Calculated properties

Q: What does harmonic transition-state theory on RPBE//rev-vdW-DF2 give for the reaction HCl* → Cl* + H* on Al-terminated θ-CuAl2(001) precovered with 5.5 Cl per nm² (periodic surface cell of 1.46 square nanometres) (remark: an adsorbed state may be short-lived)?
A: The log10 of the forward rate constant in s⁻¹ (200 °C) is 7.1, the log10 of the forward rate constant in s⁻¹ (300 °C) is 7.9 and the log10 of the forward rate constant in s⁻¹ (400 °C) is 8.5.

Task: estimate the harmonic transition-state theory on optB88-vdW//rev-vdW-DF2 result for CHCHC(O)CHCHC(ads) → CCHCHC(O)CHC(ads) + H(ads) on the Mo(110) surface (remark: the same calculation in rev-vdW-DF2 missed its lab check on barriers).
Answer: log10 of the forward rate constant in s⁻¹ (200 °C) 6.3, log10 of the forward rate constant in s⁻¹ (300 °C) 7.6, log10 of the forward rate constant in s⁻¹ (400 °C) 8.4 and log10 of the backward rate constant in s⁻¹ (300 °C, per site at unit coverages) 5.0

Q: What does transition-state theory on ωB97M-V//r2SCAN+rVV10 give for the reaction [C2H5O]* + Mo(NtBu)2(NMe2)2 → NMe2* + [C2H5O]Mo(NtBu)2(NMe2) (Mo(NtBu)2(NMe2)2 = bis(tert-butylimido)bis(dimethylamido)molybdenum) at a full inhibitor layer of ethanol (bound by EtOH + OH* → C2H5O* + H2O; 5.4 per nm²), less one molecule per cell, on amorphous Al₂O₃ surface with an OH density of 7.2 nm⁻² (1.11 nm² supercell, gas pressure 10 Pa) (remark: not checked against measurements; from a constrained structure, not a true saddle; one patch of a glass that a learned potential made; the constraint may raise the top; the slab has a lower form; with estimated vibrations)?
A: The log10 of the reaction probability per collision (250 °C) is -18.2.

Q: What does r2SCAN meta-GGA give for the Σ9 (111)/(-1-15)[1-10] asymmetric tilt grain boundary in diamond-cubic Si?
A: The radius of the largest interstitial hole, to the nearest nucleus is 2.65 Å.

Task: estimate the r2SCAN ΔSCF on r2SCAN+rVV10 geometries result for a C atom (in C2F3O2; bonded to 2 O and C) of reacted CF3COOH (split into C2F3O2 (on Hf) and H (on O)) on (1̄11)-oriented monoclinic HfO₂ after surface hydroxylation (2.3 × 10¹⁴ terminal and 2.3 × 10¹⁴ bridging OH groups/cm²) (coverage = 0.76/nm2) (remark: not checked against measurements; other products may be lower).
Answer: initial-state part of the C 1s shift (relative to C bonded to 2 O and C in gaseous CF3COOH) -0.09 eV

Task: estimate the HSE06 on r2SCAN geometries result for an O atom (bonded to 1 In and 2 Ga at 1.84 to 2.17 Å) in InGaZnO₄ with an amorphous structure (defect-free, melt-quenched sample 8) (remark: such values missed their lab check; a learned potential made the glass).
Answer: quadrupole coupling C_Q of ¹⁷O 5.19 MHz

Q: What does transition-state theory on ωB97M-V//r2SCAN+rVV10 give for the reaction O-H* + Mn(EtCp)2 → O-Mn(EtCp)* + EtCpH (first ligand exchange) on α-cristobalite SiO2(101) with 4.9 single silanols per nm² (1.63 nm² cell) (remark: r2SCAN+rVV10 missed its lab check on barriers; a higher saddle may lie on the way; a spin crossing wasn't calculated; the products lie above the transition state)?
A: The log10 of the rate constant of crossing the barrier in s⁻¹ (from the adsorbed state, 100 °C) is 8.1, the log10 of the rate constant of crossing the barrier in s⁻¹ (from the adsorbed state, 200 °C) is 9.4, the log10 of the rate constant of crossing the barrier in s⁻¹ (from the adsorbed state, 300 °C) is 10.2 and the log10 of the rate constant of crossing the barrier in s⁻¹ (from the adsorbed state, 400 °C) is 10.7.

Q: What does CCSD(T)//ωB97X-D3(BJ) give for the gas-phase dissociative electron attachment e⁻ + MoO2EtCl → Mo(O)EtCl + O⁻ (remark: not checked against measurements; some of this molecule's thresholds have a large triples correction; a ground state's spin is unsure)?
A: The thermochemical threshold energy at 0 K is 5.12 eV.

Task: estimate the r2SCAN-D4//ωB97X-D3(BJ) result for the gas-phase protolysis SiHCl3 + (CH3)2NNH2 → SiHCl2NHN(CH3)2 + HCl (remark: the same calculation in ωB97M-V missed its lab check on activation energies).
Answer: activation enthalpy at 298 K (from separated reactants, singlet path) 40.1 kJ/mol

Q: What does r2SCAN meta-GGA give for a Ga atom (bonded to 4 O; 2.71 Å from the defect) at an O vacancy holding two H (charge 0; as two H on metals; the missing O was bonded to 1 In, 1 Ga and 2 Zn; nearest metals Zn at 1.7 Å, Ga at 1.9 Å, Zn at 2.3 Å, In at 2.4 Å and Zn at 3.5 Å) in amorphous 1:3:2 indium-gallium-zinc oxide (remark: such values missed their lab check; a learned potential made the glass)?
A: The quadrupole coupling C_Q of ⁷¹Ga is -20.3 MHz and the field-gradient asymmetry η is 0.77.

Task: estimate the r2SCAN+rVV10 result for the reaction GaCl3(g) → GaCl2* + Cl* (dissociative adsorption; GaCl2 goes to the Ge atom and Cl to the Si atom) at the two atoms of one dimer (bare Si and bare Ge) on otherwise H-covered Si(001)-2×1 (2.36 nm² cell) (remark: this method missed its lab check on barriers; a lower path may exist; no saddle was found).
Answer: activation barrier (from the start of the path) 0.00 eV

Task: estimate the HSE06-D3(BJ)//r2SCAN+rVV10 result for the reaction Ru(C6H6)(chd·H)* + H2 → RuH(C6H6)(chd·H)* + H* (with that H on an atom that held the fragment) on amorphous Si3N4 with 4.3 NH2 and 4.3 NH per nm², carrying the product of N-H* + Ru(C6H6)(chd) → N-Ru(C6H6)(chd·H)* (1.16 nm² periodic slab model) (remark: not checked against measurements; a lower path may exist; its edge-sharing tetrahedra may be unusually reactive; one patch of a glass that a learned potential made; the precursor's own reaction is doubtful; the slab has a lower form).
Answer: activation barrier (from the adsorbed state) 0.51 eV, transition-state energy (relative to the separated reactants) 0.35 eV and largest barrier from a minimum on the path itself 0.84 eV

Q: What does rev-vdW-DF2 give for the reaction CH3C(C)C(C)CHCHCC* + O* → CH2C(C)C(C)CHCHCC* + OH* on Ru(0001)?
A: The C-H distance in the transition state (breaking bond) is 1.52 Å, the H-O distance in the transition state (forming bond) is 1.14 Å, the magnitude of the transition state's imaginary frequency (rigid slab) is 920 cm-1, the net Bader charge on the adsorbate in the transition state is -2.17 e and the zero-point correction to the forward barrier is -0.12 eV.

Q: What does r2SCAN ΔSCF on r2SCAN+rVV10 geometries give for an N atom (bonded to 2 C and Si, and to Ru of the surface; one of 2 alike) of intact adsorbed SiH(NMe2)3 on bare RuAl(110) (coverage 1.00 per nm²) (remark: its lab check passed, but had no case like this; at best metastable, as a reacted form is lower; the hole is probably overscreened in this small cell)?
A: The core-level N 1s binding energy (from the Fermi level, calibrated to one measured line) is 399.70 eV.

Q: What does r2SCAN meta-GGA give for an In atom (bonded to 5 O; 3.28 Å from the defect) at interstitial H (charge -1; as H on metal; nearest metals Zn at 1.7 Å, Ga at 1.7 Å, Zn at 2.9 Å, Zn at 3.0 Å and In at 3.3 Å) in amorphous 1:1:2 indium-gallium-zinc oxide (remark: such values missed their lab check, which had only other elements; a learned potential made the glass; usually not the lowest form at this charge; includes a lasting rearrangement of the glass)?
A: The quadrupole coupling C_Q of ¹¹⁵In is -95 MHz and the field-gradient asymmetry η is 0.85.

Task: estimate the B2GP-PLYP-D3(BJ)//ωB97X-D3(BJ) result for the gas-phase dissociative ionization e⁻ + AlH(OtBu) → Al(OtBu) + H⁺ + 2 e⁻ (remark: not checked against measurements).
Answer: thermochemical threshold energy at 0 K 14.98 eV

Q: What does r2SCAN with HSE06 band edges give for P substituting for O (PO) in beta-Ga₂O₃ (C2/m) (Wyckoff letter i, multiplicity 4, bonded to 3 Ga, mean bond length 1.87 Å) (remark: an unsure finite-size correction; the host's gap may be too narrow; this method missed its lab check)?
A: The transition level above valence band (+5/+1) is 1.91 eV and the transition level below conduction band (+5/+1) is 2.29 eV.

Q: What does r2SCAN+rVV10//rev-vdW-DF2 give for the reaction Al(CH3)Cl2* → AlCl2* + CH3* on Rh(111) (remark: this method puts whole depositions too far uphill; the slab's lower magnetic state isn't used)?
A: The reaction energy (each species adsorbed separately) is -0.17 eV.

Q: What does HSE06 hybrid DFT give for S substituting for O (SO) in tetragonal TiPbO₃ (P4mm) (at the 1b Wyckoff position with 1 Ti nearest neighbours, average distance 1.76 Å) (remark: an unsure finite-size correction; the host's gap is unsure)?
A: The transition level above valence band (+6/0) is 0.53 eV and the transition level below conduction band (+6/0) is 2.61 eV.

Task: estimate the RPA+rSE@PBEsol//r2SCAN+rVV10 result for RuO₄ on hydroxylated monoclinic ZrO₂(1̄11) with 4.5 bridging OH per nm² (molecularly adsorbed at 0.75 per nm²) (remark: not checked against measurements; a bond of the surface opens).
Answer: adsorption energy (negative if bound) -1.52 eV

Q: What does r2SCAN-D4//ωB97X-D3(BJ) give for homolytic cleavage of the Sb–Br bond in gaseous SbBr (remark: not checked against measurements)?
A: The bond dissociation energy at 0 K is 2.76 eV.